compound & symmetry & theory & result \\
\hline
Y$_{3}$RhTe & P2$_{1}$/m & r²SCAN+rVV10 & bare conduction-electron plasma energy E$_{p}$ 2.26 eV; lowest principal unscreened plasma frequency 1.86 eV; lowest volume plasmon energy E$_{p}$ 13.46 eV; solar absorptivity of the opaque material 54 %; T$_{vis}$ of a 10 nm film 44 %; width of the photon-energy range with hyperbolic dispersion 0.00 eV \\
Pd$_{5}$GaAs & P4/mmm & r²SCAN & bare conduction-electron plasma energy E$_{p}$ 3.09 eV; lowest principal unscreened plasma frequency 2.97 eV; quasi-static Q$_{LSPR}$ (−ε$_{1}$/ε$_{2}$) at 633 nm 0.30; solar absorptivity of the opaque material 36 %; T$_{vis}$ of a 10 nm film 18 %; width of the photon-energy range with hyperbolic dispersion 0.00 eV \\